| compound | space group | case | method | result |
|---|---|---|---|---|
| alpha-Al₂O₃ | R3̄c, no. 167 | Zn-on-Al substitution complexed with a H interstitial, spin-1 center in the +2 charge state, symmetry close to C1 | r²SCAN on HSE06 geometries | sum of Al atomic spin populations -0.04 electrons; sum of H atomic spin populations 0.00 electrons; sum of O atomic spin populations 2.04 electrons; sum of Zn atomic spin populations 0.00 electrons |
| wurtzite AlN | - | Si-on-Al substitution complexed with an Al vacancy, spin-1 center in the 0 charge state, symmetry close to C1 | r²SCAN on HSE06 geometries | sum of Al atomic spin populations 0.01 electrons; sum of N atomic spin populations 1.99 electrons; sum of Si atomic spin populations 0.00 electrons |